First-principles data

Within LDA, defective monoclinic Hf0.25Zr0.75O2 (P21/c) containing non-charge-compensated O vacancies, 4.69% of O sites (relaxed lattice parameters and positions (zero stress), one Zr24Hf8O61 SQS, no configurational averaging) (remark: not checked against measurements) is found to have an energy referenced to the polar Pca21 structure of -31.2 meV per formula unit.
antipolar orthorhombic (Pbca) Hf0.5Zr0.5O2 doped with 18.8 cat.% Gd, charge-compensated by oxygen vacancies on 4.69% of the O sites (relaxed lattice parameters and positions (zero stress), one Hf13Zr13Gd6O61 SQS, no configurational averaging) was studied in r2SCAN+rVV10 (remark: not checked against measurements; the polar phase is strongly distorted; a more distorted form of the stress-free polar phase is lower; the antipolar phase is strongly distorted; a more distorted form of the stress-free antipolar phase is lower), where its energy referenced to the polar Pca21 structure equals -29.8 meV per formula unit.
antipolar orthorhombic (Pbca) HfO2 doped with 6.25 cat.% Bi, charge-compensated by oxygen vacancies on 1.56% of the O sites (relaxed lattice parameters and positions (zero stress), one Hf30Bi2O63 SQS, no configurational averaging) was studied in HSE06 on r2SCAN+rVV10 geometries (remark: not checked against measurements), where its energy referenced to the polar Pca21 structure equals -5.7 meV per formula unit.
P21/c ZrO2 doped with 6.25% Ge on cation sites, the dopants filling adjacent cation planes in turn perpendicular to the b axis of the polar phase (fully relaxed Zr30Ge2O64 supercell) was studied in r2SCAN (remark: not checked against measurements), where its energy referenced to the polar Pca21 structure equals -42.5 meV per formula unit.
Within HSE06 on r2SCAN+rVV10 geometries, m-phase ZrO2 (P21/c) with a tin content of 18.8% of all cations (relaxed lattice parameters and positions (zero stress), one Zr26Sn6O64 SQS, no configurational averaging) (remark: not checked against measurements) is found to have an energy referenced to the polar Pca21 structure of -51.6 meV per formula unit.
charge-compensated Ba-doped HfO2, space group Pbcn (No. 60), 6.25% cation-site doping, 3.12% of O sites vacant (relaxed lattice parameters and positions (zero stress), one Hf30Ba2O62 SQS, no configurational averaging) was studied in r2SCAN+rVV10 (remark: not checked against measurements), where its energy referenced to the polar Pca21 structure equals 65.8 meV per formula unit.
Within r2SCAN+rVV10, P21/c-phase Hf0.5Zr0.5O2 with 3.12% of the cation sites taken by Ga and 1.56% of the anion sites taken by F (relaxed lattice parameters and positions (zero stress), one Zr16Hf15GaO63F SQS, no configurational averaging) (remark: not checked against measurements) is found to have an energy referenced to the polar Pca21 structure of -38.2 meV per formula unit.
antipolar orthorhombic ZrO2 (Pbca) with 3.12% of the cations replaced by Ga and 1.56% of the anions by F (relaxed lattice parameters and positions (zero stress), one Zr31GaO63F SQS, no configurational averaging) was studied in r2SCAN (remark: not checked against measurements), where its energy referenced to the polar Pca21 structure equals -3.4 meV per formula unit.